First-principles data

Q: What does DFT-r2SCAN give for rhombohedral ScTiN$_{2}$ (space group #166)?
A: The optical transmission window width above the lowest-energy plasmon is 0.00 eV, the width of the energy window where the principal components of Re ε differ in sign is 0.00 eV, the C* value in CIELAB colour space is 5, the CIE L* is 51, the colour coordinate a* is 5 and the color coordinate b* is 1.

Task: estimate the DFT-r2SCAN result for LuCrSeS (space group R3m).
Answer: ΔE$_{f}$ -1.3 eV atom⁻¹

Q: What does DFT-r2SCAN give for Ba(OH)Cl (space group P63mc)?
A: The calculated bandgap energy is 5.2 eV.

When NiTe (NiAs type, P63/mmc) is measured, the density is 8.37 g/cm³ (powder, X-ray density). When NiTe (P63/mmc) is measured, the cohesive energy is 660 kJ/mol (heats of formation).
Q: What does r²SCAN+rVV10 give for rhombohedral nickel(II) telluride (space group #160)?
A: The D$_{calc}$ is 8.21 g/cm^3, the signed distance to the hull of all other phases (positive above) is -4 meV per atom, the crystal binding energy relative to isolated atoms is 3.92 eV atom⁻¹ and the total density of states (TDOS) at E$_{F}$ is 0.52 per eV per atom.